DFT results

## amorphous InGaZnO4 of low density (5.24 g/cm³), In atom (bonded to 5 O at 2.05 to 2.33 Å), defect-free, quenched sample 1
r2SCAN with semicore states results
remark: such values missed their lab check, which had only other elements; a learned potential made the glass
quadrupole coupling C_Q of ¹¹⁵In: 315 MHz

## amorphous indium gallium zinc oxide with an atomic ratio of In:Ga:Zn = 2:1:3, In atom (bonded to 7 O at 2.12 to 2.52 Å), quenched sample no. 1, free of defects
HSE06 on r2SCAN geometries results
remark: such values missed their lab check, which had only other elements; a learned potential made the glass
quadrupole coupling C_Q of ¹¹⁵In: 192 MHz

## amorphous ternary oxide containing indium and zinc in a mole ratio of 1 to 1, In atom (bonded to 6 O; 3.64 Å from the defect) at an O vacancy holding one H (charge +1; as H on metal; the missing O was bonded to 1 In and 3 Zn; nearest metals Zn at 1.9 Å, Zn at 2.0 Å, Zn at 2.1 Å, Zn at 2.7 Å and In at 3.0 Å)
r2SCAN results
remark: such values missed their lab check, which had only other elements; a learned potential made the glass; includes a lasting rearrangement of the glass
quadrupole coupling C_Q of ¹¹⁵In: -128 MHz
field-gradient asymmetry η: 0.84

## amorphous In-Ga-Zn oxide (In:Ga:Zn = 4:1:1), In atom (bonded to 5 O; 3.77 Å from the defect) at an O vacancy holding one H (charge -1; as H on metal; the missing O was bonded to 3 In and 1 Zn; nearest metals Zn at 1.6 Å, In at 2.1 Å, In at 2.2 Å, In at 3.6 Å and In at 3.7 Å)
LAK on r2SCAN geometries results
remark: such values missed their lab check, which had only other elements; a learned potential made the glass; it may ionize in a larger cell; metals trap two of the electrons, and in HSE06 such forms are almost never as stable as charge +1; includes a lasting rearrangement of the glass
quadrupole coupling C_Q of ¹¹⁵In: 169 MHz

## amorphous indium gallium zinc oxide with an atomic ratio of In:Ga:Zn = 4:2:3, In atom (bonded to 6 O at 2.11 to 2.23 Å), quenched sample no. 6, free of defects
r2SCAN with semicore states results
remark: such values missed their lab check, which had only other elements; a learned potential made the glass
quadrupole coupling C_Q of ¹¹⁵In: -124 MHz

## amorphous In-Ga-Zn oxide (In:Ga:Zn = 3:1:1), In atom (bonded to 6 O; 2.84 Å from the defect) at interstitial H (charge -1; as a hydroxyl; nearest metals Zn at 2.3 Å, Zn at 2.5 Å, In at 2.5 Å, In at 2.8 Å and Ga at 3.0 Å)
r2SCAN results
remark: such values missed their lab check, which had only other elements; a learned potential made the glass; metals trap two of the electrons, and in HSE06 such forms are almost never as stable as charge +1; includes a lasting rearrangement of the glass
quadrupole coupling C_Q of ¹¹⁵In: 127 MHz
field-gradient asymmetry η: 0.72

## amorphous indium gallium zinc oxide with an atomic ratio of In:Ga:Zn = 10:1:1, In atom (bonded to 5 O; 3.52 Å from the defect) (the lower in coupling of 2 such) at an O vacancy holding two H (charge 0; as two H on metals; the missing O was bonded to 2 In, 1 Ga and 1 Zn; nearest metals Ga at 2.2 Å, Zn at 2.2 Å, In at 2.2 Å, In at 2.3 Å and In at 3.6 Å)
LAK on r2SCAN geometries results
remark: such values missed their lab check, which had only other elements; a learned potential made the glass
quadrupole coupling C_Q of ¹¹⁵In: 90 MHz

## amorphous indium gallium zinc oxide with an atomic ratio of In:Ga:Zn = 2:1:1, In atom (bonded to 4 O; to 5 O without the defect; 2.66 Å from the defect) at an O vacancy (charge 0; the missing O was bonded to 4 In; nearest metals In at 1.9 Å, In at 2.2 Å, In at 2.6 Å, In at 2.7 Å and Zn at 3.2 Å)
r2SCAN results
remark: such values missed their lab check, which had only other elements; a learned potential made the glass
quadrupole coupling C_Q of ¹¹⁵In: -236 MHz
field-gradient asymmetry η: 0.81